Computed values

crystal	symmetry	case	functional	remark	electron affinity [eV]	measured
Ga2AlAs3	P3m1	(11-20) surface plane, 8.1 Å film	MS2	-	4.03	-
AlAs	-	(110) surface plane, 6.1 Å film	PBE	-	5.02	AlAs (zincblende, F-43m): electron affinity 3.5 eV (298 K)
WSeTe	P-3m1	2D form, 1 layer	rev-vdW-DF2	doubtful	4.09	-
GaAlP2	R3m	(11-20) surface plane, 3.9 Å film	LAK	-	3.60	-
Ga2AlAs2Sb	Pmn2_1	(100) surface plane, 4.1 Å film	PBEsol	-	3.77	-
Na4SnS4	P-42_1c	(001) surface plane, 3.5 Å film	PBEsol	-	3.42	-
InN	-	(11-20) surface plane, 5.4 Å film	PBE+D3	-	4.83	InN (P63mc): electron affinity 5.8 eV
Al2O3	R3m	(11-20) surface plane, 7.5 Å film	SCAN	-	3.07	Al2O3 (phase not stated): electron affinity 1.35 eV
GeSi3	P2/m	(001) surface plane, 6.7 Å film, hydrogen-capped	PBE	-	3.37	-
rocksalt PbTe	Fm-3m	(001) surface plane, 12.9 Å film	HSE06@PBE	-	3.33	PbTe (Fm-3m): electron affinity 4.6 eV
SnGeSSe	Pmc2_1	(110) surface plane, 5.8 Å film	PBEsol	-	3.62	-
CdSiCTe	P3m1	(11-20) surface plane, 7.7 Å film	PBEsol	-	4.29	-
YScInN3	-	slab model of the (010) surface, about 7 Å thick (on the ordered crystal's own axes), with Bi for the outermost Y	r²SCAN	-	2.90	-
Bi3SbTe6	-	v_Te× (site 1 of 6) in a sheet, 20-atom cell	PBEsol+D3(BJ)	-	4.47	-
InAlPSb	R3m	(11-20) surface plane, 6.3 Å film	PBE	-	4.81	-
WO2	R3m	2D form, 4 layers	PBE	-	5.35	-
GeSiO4	Cmmm	(100) surface plane, 6.1 Å film	PBE0@PBE	-	3.92	-
B2NP	R3m	(11-20) surface, 8.7 Å film	PBEsol	-	4.69	-
MgZn2O3	-	slab model of the (010) surface, about 15 Å thick ({110} on the underlying cubic axes)	PBE	-	4.50	-
In2BrI	Amm2	2D form, 3 layers	rev-vdW-DF2	doubtful	3.53	-
InGaAlAs3	-	(10-10) film, about 7 Å thick (on the ordered crystal's own axes)	PBEsol+D3(BJ)	-	4.05	-
Sr2TiSnO6	P4/mbm	(100) surface, 11.3 Å film	r²SCAN	-	3.58	-
YScO3	Pnma	(100) surface plane, 11.5 Å film	PBE	-	2.44	-
KNaTe	Pnma	(001) surface, 14.1 Å film	PBE+D4	-	1.81	-